Simulation summary

GaN (space group P63mc) with 2.08% Te occupancy of the N sites (9.2×10²⁰ Te atoms per cm³), regularly spaced neutral dopants, constrained to the pristine r2SCAN cell, no SO coupling; LAK on r²SCAN geometries (remark: the same calculation in HSE06 missed its lab check); optical effective mass along c (undoped host with as many electrons in rigid bands) 0.390 m_e; optical effective mass perpendicular to c (undoped host with as many electrons in rigid bands) 0.437 m_e
quartz (silica) [P3<sub>2</sub>21], Ge–N complex (Ge<sub>Si</sub>–N<sub>O</sub>), defect charge of -1; r2SCAN meta-GGA; Bader charge of O (one atom 3.8 Å from the defect's centre) -1.63 e
conversion of surface-bound Me-amd and CH<sub>3</sub>CH<sub>2</sub>OH into surface-bound HMe-amd and CH<sub>3</sub>CH<sub>2</sub>O on copper (111), HMe-amd: N,N'-dimethylacetamidine, Me-amd: N,N'-dimethylacetamidinate; RPBE//rev-vdW-DF2 (remark: not checked against measurements); reaction energy (each species adsorbed separately) -0.06 eV
reaction CH3C(CH2)CH2* → tmm* + H* on Al-terminated θ-CuAl2(001), tmm: trimethylenemethane; rev-vdW-DF2 (remark: this method missed its lab check); activation barrier from the adsorbed reactant 1.03 eV
Sr + I system (two neutral atoms in free space), collision treated classically, repulsive wall only, lowest state found, as a function of relative translational energy; scalar-relativistic MP2 (remark: not checked against measurements); momentum-transfer cross section (at 100 eV) 5.97 Å²; momentum-transfer cross section (at 300 eV) 3.56 Å²; momentum-transfer cross section (at 1000 eV) 1.90 Å²; momentum-transfer cross section (at 3000 eV) 1.00 Å²
OH-terminated a-WO<sub>3</sub> (4.1 OH/nm²) as a model for tungsten native oxide, reaction O-H* + Ru(dmpd)2 → O-Ru(dmpd)* + Hdmpd (Ru(dmpd)2 = bis(2,4-dimethylpentadienyl)ruthenium), in-plane cell area 1.46 nm²; optB88-vdW//r²SCAN+rVV10 (remark: not checked against measurements; one patch of a glass that a learned potential made); reaction energy (from the separated reactants to the adsorbed products) -1.56 eV; reaction energy (from the separated reactants to the separated products) -0.42 eV; desorption energy of the gaseous product 1.14 eV
CH<sub>3</sub> adsorbed on Ru(10-15), slab cell with a surface area of 1.35 nm²; r²SCAN+rVV10//rev-vdW-DF2 (remark: the surface itself rearranges; a forced packing, past saturation); mean adsorption energy per adsorbate (negative if bound) (14.8 per nm²) -1.27 eV
non-crystalline In–Ga–Zn oxide with [In]:[Ga]:[Zn] = 1:3:2, H atom (neighbours Zn at 1.60 Å (which has 4 O); nearest O at 2.52 and 2.56 Å) with the most spin in its sphere at interstitial H (charge 0; as H on metal; nearest metals Zn at 1.6 Å, Ga at 2.5 Å, Zn at 2.8 Å, Ga at 3.0 Å and In at 3.2 Å); r2SCAN meta-GGA (remark: a learned potential made the glass; the structure isn't a minimum in HSE06; this form is never the stable one in HSE06); net s spin on the atom (in its PAW sphere) 0.208 electrons